First-principles data

## Cd2Zn3Se5 (R3m), Cu substituting for Cd (site 2 of 2), 1 in 6
DFT (r2SCAN) results
calculated maximum bandgap in the neighbourhood of the Fermi energy: 1.130 eV
calculated highest occupied to lowest unoccupied eigenvalue gap: 0.000 eV

## Zn₂Ca₃Sr₄ (010) surface (C2/m, monoclinic), thickness t = 6.3 Å
HSEsol results
calculated bandgap: 0.00 eV

## Ti3IrCo2 (P4/mmm), (101) surface, 8.4 Å film
DFT (PBEsol) results
E_surf: 2.60 J/m²

## InPdCa (P31m, trigonal), neutral Pd vacancy (V_Pd) (next to 3 Ca and 6 In), 27-site supercell
hybrid DFT (HSE06) results
mean density of states in a window of roughly ±0.4 eV centred on EF: 0.399 states/eV per atom

## MoCs₂O₂S₂ (001) surface (C2/c, monoclinic), thickness t = 8.7 Å
DFT (LDA) results
electron affinity χ: 3.20 eV

## SnGaMg₅ (P4/mmm, tetragonal), Al-for-Ga substitution (Al_Ga), on 1 of 8 sublattice sites
DFT (r2SCAN) results
cell parameter a: 4.652 angstrom
cell parameter along the c axis: 7.159 angstrom
mean distance between the dopant and its 8 nearest neighbours: 2.814 angstrom
lattice volume change on a per-atom basis: 0.464 %

## TaMo3S4Se4, Te substituting for S (site 2 of 4) in a sheet, 1 in 12
PET-OMAD-S (machine-learned potential) results
energy of substitution: 1.15 eV

## AlTa₄Si (P4/mcc, tetragonal), neutral Si vacancy (V_Si), 24 atoms per supercell, pure elements as reference
WC results
remark: doubtful: it includes the strain energy of another functional's geometry
energy of formation: 3.57 eV